Calculated properties

formula & symmetry & method & result \\
\hline
LiLuSTe & No. 156 & HISS & elastic stiffness coefficient c$_{13}$ 24.37 GPa; elastic stiffness coefficient c$_{33}$ 65.13 GPa; elastic stiffness coefficient c$_{44}$ 10.60 GPa; VRH Poisson's ratio 0.308; longitudinal sound speed in the polycrystalline material 3.553 km s⁻¹; v$_t$ (polycrystal) 1.871 km s⁻¹ \\
MnFeZn$_4$ & No. 123 & HSE06 hybrid DFT & elastic stiffness coefficient c$_{13}$ 57.86 GPa; elastic stiffness coefficient c$_{33}$ 134.6 GPa; elastic stiffness coefficient c$_{44}$ 72.85 GPa; maximum local spin moment 4.223 Bohr magnetons; VRH Poisson's ratio 0.243; longitudinal sound speed in the polycrystalline material 4.773 km s⁻¹ \\
Nb$_2$AuC & No. 160 & DFT (PBEsol) & elastic stiffness coefficient c$_{13}$ 168.4 GPa; elastic stiffness coefficient c$_{33}$ 330.0 GPa; elastic stiffness coefficient c$_{44}$ 61.15 GPa; intraband plasma frequency ω$_p$ (isotropic average) 4.801 eV; unscreened plasma energy in the basal plane 5.015 eV; ħω_p,c 4.341 eV \\
YCo2P2 & I4/mmm & HSE06 hybrid DFT & elastic stiffness coefficient c$_{13}$ 105.8 GPa; elastic stiffness coefficient c$_{33}$ 293.6 GPa; elastic stiffness coefficient c$_{44}$ 137.4 GPa; maximum local spin moment 1.044 Bohr magnetons; VRH Poisson's ratio 0.209; longitudinal sound speed in the polycrystalline material 7.050 km s⁻¹ \\
rubidium potassium silver oxide RbK2AgO2 & I4/mmm, #139 & DFT (PBEsol) & elastic stiffness coefficient c$_{13}$ 19.81 GPa; elastic stiffness coefficient c$_{33}$ 80.30 GPa; elastic stiffness coefficient c$_{44}$ 5.25 GPa; VRH Poisson's ratio 0.337; longitudinal sound speed in the polycrystalline material 3.612 km s⁻¹; v$_t$ (polycrystal) 1.793 km s⁻¹ \\
Cs4Na2PAs & P-6m2 & DFT (PBEsol) & elastic stiffness coefficient c$_{13}$ 9.06 GPa; elastic stiffness coefficient c$_{33}$ 8.12 GPa; elastic stiffness coefficient c$_{44}$ 10.42 GPa; VRH Poisson's ratio 0.243; longitudinal sound speed in the polycrystalline material 2.296 km s⁻¹; v$_t$ (polycrystal) 1.338 km s⁻¹ \\
PtCdAg$_2$ & No. 99 & DFT (PBEsol) & elastic stiffness coefficient c$_{13}$ 121.8 GPa; elastic stiffness coefficient c$_{33}$ 160.5 GPa; elastic stiffness coefficient c$_{44}$ 61.91 GPa; intraband plasma frequency ω$_p$ (isotropic average) 7.066 eV; unscreened plasma energy in the basal plane 6.987 eV; ħω_p,c 7.221 eV \\
MgBeSi$_2$As$_4$ & No. 82 & DFT (PBEsol) & elastic stiffness coefficient c$_{13}$ 54.36 GPa; elastic stiffness coefficient c$_{33}$ 107.3 GPa; elastic stiffness coefficient c$_{44}$ 49.79 GPa; VRH Poisson's ratio 0.271; longitudinal sound speed in the polycrystalline material 5.639 km s⁻¹; v$_t$ (polycrystal) 3.159 km s⁻¹ \\
Ca$_2$Co$_3$Au & No. 166 & DFT (PBEsol) & elastic stiffness coefficient c$_{13}$ 63.80 GPa; elastic stiffness coefficient c$_{33}$ 168.5 GPa; elastic stiffness coefficient c$_{44}$ 47.72 GPa; maximum local spin moment 1.391 Bohr magnetons; VRH Poisson's ratio 0.303; longitudinal sound speed in the polycrystalline material 4.638 km s⁻¹ \\
Al$_2$Se$_5$ & No. 87 & AM05 & elastic stiffness coefficient c$_{13}$ 11.31 GPa; elastic stiffness coefficient c$_{33}$ 91.26 GPa; elastic stiffness coefficient c$_{44}$ 18.34 GPa; VRH Poisson's ratio 0.111; longitudinal sound speed in the polycrystalline material 3.351 km s⁻¹; v$_t$ (polycrystal) 2.216 km s⁻¹ \\
LaSc$_2$Ni & No. 123 & DFT (PBEsol) & elastic stiffness coefficient c$_{13}$ 38.20 GPa; elastic stiffness coefficient c$_{33}$ 78.95 GPa; elastic stiffness coefficient c$_{44}$ 33.46 GPa; intraband plasma frequency ω$_p$ (isotropic average) 4.597 eV; unscreened plasma energy in the basal plane 5.261 eV; ħω_p,c 2.838 eV \\
MgB$_2$GeO$_6$ & No. 148 & DFT (PBEsol) & elastic stiffness coefficient c$_{13}$ 69.81 GPa; elastic stiffness coefficient c$_{33}$ 216.6 GPa; elastic stiffness coefficient c$_{44}$ 69.45 GPa; VRH Poisson's ratio 0.242; longitudinal sound speed in the polycrystalline material 8.422 km s⁻¹; v$_t$ (polycrystal) 4.910 km s⁻¹ \\
ordered MgS$_{0.2}$Te$_{0.8}$ & No. 82 & HSE06 hybrid DFT & elastic stiffness coefficient c$_{13}$ 34.78 GPa; elastic stiffness coefficient c$_{33}$ 52.16 GPa; elastic stiffness coefficient c$_{44}$ 20.80 GPa; VRH Poisson's ratio 0.338; longitudinal sound speed in the polycrystalline material 4.131 km s⁻¹; v$_t$ (polycrystal) 2.043 km s⁻¹ \\
ZnNi$_2$Ga & No. 123 & HSE06 hybrid DFT & elastic stiffness coefficient c$_{13}$ 148.2 GPa; elastic stiffness coefficient c$_{33}$ 185.9 GPa; elastic stiffness coefficient c$_{44}$ 104.5 GPa; VRH Poisson's ratio 0.339; longitudinal sound speed in the polycrystalline material 5.212 km s⁻¹; v$_t$ (polycrystal) 2.570 km s⁻¹ \\
Pb$_3$CdSe$_3$Te & No. 160 & DFT (PBEsol) & elastic stiffness coefficient c$_{13}$ 43.65 GPa; elastic stiffness coefficient c$_{33}$ 76.05 GPa; elastic stiffness coefficient c$_{44}$ 30.49 GPa; VRH Poisson's ratio 0.323; longitudinal sound speed in the polycrystalline material 3.216 km s⁻¹; v$_t$ (polycrystal) 1.646 km s⁻¹ \\
BaMgPd2 & R-3m & HSE06 hybrid DFT & elastic stiffness coefficient c$_{13}$ 22.51 GPa; elastic stiffness coefficient c$_{33}$ 70.46 GPa; elastic stiffness coefficient c$_{44}$ 14.44 GPa; VRH Poisson's ratio 0.292; longitudinal sound speed in the polycrystalline material 3.324 km s⁻¹; v$_t$ (polycrystal) 1.801 km s⁻¹ \\
RbLuIn$_2$I$_6$ & No. 146 & r2SCAN meta-GGA & elastic stiffness coefficient c$_{13}$ 9.30 GPa; elastic stiffness coefficient c$_{33}$ 10.97 GPa; elastic stiffness coefficient c$_{44}$ 4.94 GPa; VRH Poisson's ratio 0.424; longitudinal sound speed in the polycrystalline material 1.753 km s⁻¹; v$_t$ (polycrystal) 0.638 km s⁻¹ \\
CaIn$_2$PbBr$_6$ & No. 146 & DFT (PBEsol) & elastic stiffness coefficient c$_{13}$ 17.15 GPa; elastic stiffness coefficient c$_{33}$ 19.48 GPa; elastic stiffness coefficient c$_{44}$ 7.38 GPa; VRH Poisson's ratio 0.390; longitudinal sound speed in the polycrystalline material 2.448 km s⁻¹; v$_t$ (polycrystal) 1.041 km s⁻¹ \\
La2PdTe & R-3m & HSE03 & elastic stiffness coefficient c$_{13}$ 43.34 GPa; elastic stiffness coefficient c$_{33}$ 95.14 GPa; elastic stiffness coefficient c$_{44}$ 16.62 GPa; VRH Poisson's ratio 0.345; longitudinal sound speed in the polycrystalline material 3.459 km s⁻¹; v$_t$ (polycrystal) 1.681 km s⁻¹ \\
NbZnIn$_2$ & No. 123 & DFT (PBEsol) & elastic stiffness coefficient c$_{13}$ 102.1 GPa; elastic stiffness coefficient c$_{33}$ 142.0 GPa; elastic stiffness coefficient c$_{44}$ 62.52 GPa; intraband plasma frequency ω$_p$ (isotropic average) 5.025 eV; unscreened plasma energy in the basal plane 5.004 eV; ħω_p,c 5.065 eV \\
MgCdSeTe & R3m & DFT (PBEsol) & elastic stiffness coefficient c$_{13}$ 28.47 GPa; elastic stiffness coefficient c$_{33}$ 65.67 GPa; elastic stiffness coefficient c$_{44}$ 11.69 GPa; VRH Poisson's ratio 0.352; longitudinal sound speed in the polycrystalline material 3.595 km s⁻¹; v$_t$ (polycrystal) 1.718 km s⁻¹ \\
Cd2Zn2Se3Te & R3m & DFT (PBEsol) & elastic stiffness coefficient c$_{13}$ 35.94 GPa; elastic stiffness coefficient c$_{33}$ 94.11 GPa; elastic stiffness coefficient c$_{44}$ 16.77 GPa; VRH Poisson's ratio 0.338; longitudinal sound speed in the polycrystalline material 3.769 km s⁻¹; v$_t$ (polycrystal) 1.866 km s⁻¹ \\
MgAgZn$_2$ & No. 139 & HSE06 hybrid DFT & elastic stiffness coefficient c$_{13}$ 59.67 GPa; elastic stiffness coefficient c$_{33}$ 75.65 GPa; elastic stiffness coefficient c$_{44}$ 42.60 GPa; VRH Poisson's ratio 0.353; longitudinal sound speed in the polycrystalline material 3.814 km s⁻¹; v$_t$ (polycrystal) 1.819 km s⁻¹ \\
CaAg$_2$Se$_2$ & No. 164 & DFT (PBEsol) & elastic stiffness coefficient c$_{13}$ 42.53 GPa; elastic stiffness coefficient c$_{33}$ 89.50 GPa; elastic stiffness coefficient c$_{44}$ 25.54 GPa; VRH Poisson's ratio 0.324; longitudinal sound speed in the polycrystalline material 3.879 km s⁻¹; v$_t$ (polycrystal) 1.978 km s⁻¹ \\
YTlSSe & No. 187 & DFT (PBEsol) & elastic stiffness coefficient c$_{13}$ 31.44 GPa; elastic stiffness coefficient c$_{33}$ 86.34 GPa; elastic stiffness coefficient c$_{44}$ 25.98 GPa; VRH Poisson's ratio 0.272; longitudinal sound speed in the polycrystalline material 3.590 km s⁻¹; v$_t$ (polycrystal) 2.009 km s⁻¹ \\
Al$_7$As$_3$Sb$_4$ & No. 160 & DFT (PBEsol) & elastic stiffness coefficient c$_{13}$ 32.55 GPa; elastic stiffness coefficient c$_{33}$ 118.0 GPa; elastic stiffness coefficient c$_{44}$ 28.21 GPa; VRH Poisson's ratio 0.271; Vickers hardness H$_V$ from an empirical formula 4.870 GPa; longitudinal sound speed in the polycrystalline material 5.038 km s⁻¹ \\
WNi$_2$Cu & No. 123 & DFT (PBEsol) & elastic stiffness coefficient c$_{13}$ 198.1 GPa; elastic stiffness coefficient c$_{33}$ 257.0 GPa; elastic stiffness coefficient c$_{44}$ 152.8 GPa; intraband plasma frequency ω$_p$ (isotropic average) 5.533 eV; unscreened plasma energy in the basal plane 5.740 eV; ħω_p,c 5.093 eV \\
ordered Cs$_{0.5}$K$_{0.5}$CaSb & No. 99 & DFT (PBEsol) & elastic stiffness coefficient c$_{13}$ 13.42 GPa; elastic stiffness coefficient c$_{33}$ 29.02 GPa; elastic stiffness coefficient c$_{44}$ 4.64 GPa; VRH Poisson's ratio 0.304; longitudinal sound speed in the polycrystalline material 2.971 km s⁻¹; v$_t$ (polycrystal) 1.576 km s⁻¹ \\
ordered Cs$_{1.5}$Rb$_{0.5}$Se & No. 115 & optPBE-vdW & elastic stiffness coefficient c$_{13}$ 8.91 GPa; elastic stiffness coefficient c$_{33}$ 22.39 GPa; elastic stiffness coefficient c$_{44}$ 3.88 GPa; VRH Poisson's ratio 0.337; longitudinal sound speed in the polycrystalline material 2.345 km s⁻¹; v$_t$ (polycrystal) 1.162 km s⁻¹ \\
MgRhZn & I4mm & DFT (PBEsol) & elastic stiffness coefficient c$_{13}$ 81.71 GPa; elastic stiffness coefficient c$_{33}$ 97.08 GPa; elastic stiffness coefficient c$_{44}$ 81.93 GPa; intraband plasma frequency ω$_p$ (isotropic average) 5.253 eV; unscreened plasma energy in the basal plane 4.709 eV; ħω_p,c 6.199 eV \\
Ti$_2$TaPd & No. 123 & DFT (PBEsol) & elastic stiffness coefficient c$_{13}$ 132.5 GPa; elastic stiffness coefficient c$_{33}$ 214.4 GPa; elastic stiffness coefficient c$_{44}$ 81.88 GPa; intraband plasma frequency ω$_p$ (isotropic average) 5.219 eV; unscreened plasma energy in the basal plane 5.761 eV; ħω_p,c 3.917 eV \\
LaIrH$_6$ & No. 166 & vdW-DF3-opt1 & elastic stiffness coefficient c$_{13}$ 42.92 GPa; elastic stiffness coefficient c$_{33}$ 118.6 GPa; elastic stiffness coefficient c$_{44}$ 42.76 GPa; VRH Poisson's ratio 0.239; longitudinal sound speed in the polycrystalline material 4.270 km s⁻¹; v$_t$ (polycrystal) 2.502 km s⁻¹ \\